DFT results

Formula	Symmetry	System	Theory	Remark	²⁷Al isotropic hyperfine coupling constant [MHz]	²⁷Al dipolar hyperfine coupling b (A∥ = a_iso + 2b) [MHz]
w-aluminium nitride	-	Au(Al) defect, charge +1, spin 3/2, about C3v symmetry, nucleus: Al with 4 N at 1.87 to 1.91 Å, 3.15 Å from the atom with the most spin, mean of 3 alike	PBEsol on HSE06 geometries	the isotropic part lacks core polarization	-1.84	0.57
alpha-aluminium oxide	R-3c, rhombohedral	Zr(Al)–C(O) complex, charge 0, spin 1/2, about C1 symmetry, nucleus: Al with 5 O at 1.87 to 2.05 Å and 1 C at 1.92 Å, 1.92 Å from the atom with the most spin	PBEsol on HSE06 geometries	the isotropic part lacks core polarization	-30.2	0.79